K$_{2}$Ta$_{4}$O$_{11}$ [R$\bar{3}$c, rhombohedral] by DFT (r2SCAN) => E$_{coh}$ (SOC) 6.72 eV/atom
Dion–Jacobson RbCa$_{2}$Ta$_{3}$O$_{10}$ by DFT (r2SCAN) => E$_{coh}$ (SOC) 6.63 eV/atom
CuIrSiS$_{4}$ [Imma, orthorhombic] by DFT (r2SCAN) => E$_{coh}$ (SOC) 4.46 eV/atom
K$_{2}$HfF$_{6}$ [Fm$\bar{3}$m, cubic] by DFT (r2SCAN) => E$_{coh}$ (SOC) 5.06 eV/atom
Pt2ZrO6 [P-31m] by DFT (r2SCAN) => E$_{coh}$ (SOC) 5.28 eV/atom
CuTaPS$_{5}$ [P$\bar{1}$, triclinic] by r2SCAN+rVV10 => E$_{coh}$ (SOC) 4.50 eV/atom
Na2La2PtO6 [C2] by DFT (r2SCAN) => E$_{coh}$ (SOC) 5.32 eV/atom
PtP$_{2}$ [Pnnm, orthorhombic] by DFT (r2SCAN) => E$_{coh}$ (SOC) 4.73 eV/atom
ScOsH5 [Cmcm] by DFT (r2SCAN) => E$_{coh}$ (SOC) 3.72 eV/atom
Rb$_{4}$PtSi$_{2}$O$_{7}$ [P$\bar{1}$, triclinic] by DFT (r2SCAN) => E$_{coh}$ (SOC) 4.88 eV/atom